Computed values

ωB97X-D3(BJ) gives gaseous MgCp(NEt2)⁻ (doublet, anion of: (cyclopentadienyl)(diethylamido)magnesium) (remark: the ion is at best metastable) a q$_{Hirshfeld}$(Mg) of 0.16 e, a Cp ligand charge (Hirshfeld) of -0.56 e, a net Hirshfeld charge on the diethylamide ligand of -0.60 e, a Hirshfeld atomic spin population of magnesium of 0.69, a Hirshfeld spin population on the Cp ligand of 0.16 and an integrated Hirshfeld spin density on the diethylamido ligand of 0.15.